Simulation summary

compound, symmetry, case, functional, result, measured
o-holmium manganite, -, -, r2SCAN+U, formation energy from the elements -3.08 eV per atom, -
MgGaAlSnN4, P-421c, -, r2SCAN meta-GGA, compression modulus 160 GPa, -
NaLi3TiTeSe3, P21, -, r2SCAN+rVV10, theoretical density 3.51 g/cm³; E_hull (compound itself excluded from the hull) 57 meV atom⁻¹; energy of cohesion 3.63 eV per atom, -
Ta2Hf5C6O2, No. 166, -, r2SCAN meta-GGA, theoretical density 12.44 g/cm³; E_hull (compound itself excluded from the hull) 68 meV atom⁻¹; energy of cohesion 8.09 eV per atom; N(E_F) 0.17 per eV per atom, -
ordered HgTe0.5Se0.5, No. 31, -, HSE06 hybrid DFT, calculated E_g^dir 1.74 eV, -
SnZn2GeAs4, No. 82, neutral Zn vacancy, r2SCAN meta-GGA, net magnetic moment of the vacancy supercell relative to the pristine supercell 0.00 μ_B, -
InGaAs2, I-42d, -, HSE06 hybrid DFT, calculated E_g^dir 0.86 eV; calculated band gap with SOC 0.75 eV, "Ga0.5In0.5As (alloy): band gap = 0.8 eV (polycrystal, 100 K, direct, n = 5e16 to 2.5e18 cm-3, photoconductivity); Ga0.5In0.5As (alloy, F-43m): band gap = 0.72 eV (polycrystal, 300 K, direct, n = 5e16 to 2.5e18 cm-3, photoconductivity)"
BeZnGeSiN4, No. 31, -, HSE06 hybrid DFT, cell volume per atom 9.7 Å³ per atom, -